Simulation summary

Task: estimate the r2SCAN-L result for Ag3GeS4 (No. 31) (+2% uniaxial strain along [001], other dimensions held).
Answer: D(E) averaged from about 0.4 eV below to about 0.4 eV above E_F 0.633 states/eV per atom

Task: estimate the r²SCAN result for Ru4CoPtAl6 (No. 123) (+1% biaxial strain in the (001) plane).
Answer: D(E) averaged from about 0.4 eV below to about 0.4 eV above E_F 0.578 states/eV per atom, E_strain 2.906 meV atom⁻¹ and half-trace of the in-plane stress tensor (compression negative) 3.699 GPa

Q: What does OFR2 give for Mg5FeNi2O8 (P4/mmm) (remark: not the ground state)?
A: The D(E) averaged from about 0.4 eV below to about 0.4 eV above E_F is 0.198 states/eV per atom, the spin polarization near the Fermi level is -78.91 % and the largest atomic spin magnetic moment is 3.657 μ_B.

Task: estimate the SCAN result for SbGaNAs (Pmm2) (remark: doubtful).
Answer: D(E) averaged from about 0.4 eV below to about 0.4 eV above E_F 0.288 states/eV per atom

Q: What does HSE06 give for Sr2Mg2ZnHg3Si4 (P1)?
A: The D(E) averaged from about 0.4 eV below to about 0.4 eV above E_F is 0.126 states/eV per atom.

Q: What does GGA-PBEsol give for ordered In2.5Ga0.5Te4 (No. 82) (at 1.5 GPa)?
A: The D(E) averaged from about 0.4 eV below to about 0.4 eV above E_F is 0.263 states/eV per atom.

Task: estimate the GGA-PBEsol result for Ru6Zn5Sn (Cmmm) (on the lattice of Ru6Al5Sn).
Answer: D(E) averaged from about 0.4 eV below to about 0.4 eV above E_F 1.201 states/eV per atom, spin polarization near the Fermi level -7.07 % and largest atomic spin magnetic moment 0.385 μ_B

Q: What does r2SCAN+D3(BJ) give for Sb3Ga3N5As (No. 156)?
A: The D(E) averaged from about 0.4 eV below to about 0.4 eV above E_F is 0.209 states/eV per atom.

Q: What does r²SCAN give for ordered BaCoSi0.25Ge0.75 (No. 107)?
A: The D(E) averaged from about 0.4 eV below to about 0.4 eV above E_F is 0.686 states/eV per atom.

Task: estimate the r²SCAN result for SrAuIn (No. 62) (+2.25% biaxial strain in the (001) plane).
Answer: D(E) averaged from about 0.4 eV below to about 0.4 eV above E_F 0.484 states/eV per atom, E_strain 4.287 meV atom⁻¹ and half-trace of the in-plane stress tensor (compression negative) 1.120 GPa

Task: estimate the vdW-DF3-opt2 result for V9Nb2 (No. 12) (at 12 GPa).
Answer: D(E) averaged from about 0.4 eV below to about 0.4 eV above E_F 1.511 states/eV per atom

Q: What does r²SCAN give for Y3MoO6 (R-3) (+2% biaxial strain in the (10-10) plane) (remark: doubtful: a missing or small moment may come from starting with too little spin, or none)?
A: The D(E) averaged from about 0.4 eV below to about 0.4 eV above E_F is 0.481 states/eV per atom, the E_strain is 0.236 meV atom⁻¹ and the half-trace of the in-plane stress tensor (compression negative) is 1.510 GPa.

Q: What does GGA-PBEsol give for AlB2P3 (No. 186)?
A: The D(E) averaged from about 0.4 eV below to about 0.4 eV above E_F is 0.117 states/eV per atom.

Q: What does SOGGA11 give for Mn3GeN2 (No. 194)?
A: The D(E) averaged from about 0.4 eV below to about 0.4 eV above E_F is 0.871 states/eV per atom, the spin polarization near the Fermi level is -10.75 % and the largest atomic spin magnetic moment is 2.526 μ_B.

Task: estimate the LDA (VWN) result for Nb6C5S (P-31m).
Answer: D(E) averaged from about 0.4 eV below to about 0.4 eV above E_F 0.470 states/eV per atom

Q: What does WC give for InZrN2 (No. 123)?
A: The D(E) averaged from about 0.4 eV below to about 0.4 eV above E_F is 0.291 states/eV per atom.

Task: estimate the r²SCAN result for HfTaTi2O8 (C2/m).
Answer: D(E) averaged from about 0.4 eV below to about 0.4 eV above E_F 0.240 states/eV per atom, spin polarization near the Fermi level 80.08 % and largest atomic spin magnetic moment 0.431 μ_B

Task: estimate the AM05+SOC result for CeLi2In (P4/mmm) (P4/mmm order with 67% unlike pairs).
Answer: D(E) averaged from about 0.4 eV below to about 0.4 eV above E_F 2.082 states/eV per atom, largest atomic spin magnetic moment 0.873 μ_B and maximum absolute local orbital moment 0.724 μ_B

Q: What does r²SCAN give for Pt2NiZn (Pmmm) (spins alternating (010) planes)?
A: The D(E) averaged from about 0.4 eV below to about 0.4 eV above E_F is 0.723 states/eV per atom, the largest atomic spin magnetic moment is 0.974 μ_B and the total energy relative to the FM-initialised calculation is 35.75 meV per Ni atom.

Task: estimate the OFR2 result for Ti4RuNiAl6 (No. 44).
Answer: D(E) averaged from about 0.4 eV below to about 0.4 eV above E_F 0.674 states/eV per atom

Q: What does HSE12s give for V2RuIrRh8 (C2/m) (+1.2% shear strain between [100] and [010])?
A: The D(E) averaged from about 0.4 eV below to about 0.4 eV above E_F is 0.597 states/eV per atom.

Q: What does r²SCAN give for CoPd2 (No. 63) (spins up-up-down-down)?
A: The D(E) averaged from about 0.4 eV below to about 0.4 eV above E_F is 0.792 states/eV per atom, the largest atomic spin magnetic moment is 2.288 μ_B and the ΔE with respect to the parallel-spin start is 80.41 meV per Co atom.

Task: estimate the HSE06 result for PuCd3 (No. 221) (remark: not the ground state; doubtful: the cells may be in different spin or electronic states, so their differences needn't come from the stated change).
Answer: D(E) averaged from about 0.4 eV below to about 0.4 eV above E_F 0.955 states/eV per atom and largest atomic spin magnetic moment 5.639 μ_B

Task: estimate the GGA-PBEsol result for SrIr2In9 (No. 191) (+2.4% biaxial strain in the (11-20) plane, other dimensions held).
Answer: D(E) averaged from about 0.4 eV below to about 0.4 eV above E_F 0.342 states/eV per atom, E_strain 11.51 meV atom⁻¹ and half-trace of the in-plane stress tensor (compression negative) 3.018 GPa